Al3InP3Sb (No. 25) (+2% [001] uniaxial strain, lateral dimensions fixed) was studied in rev-vdW-DF2, where its mean electron effective mass equals 0.16 electron masses.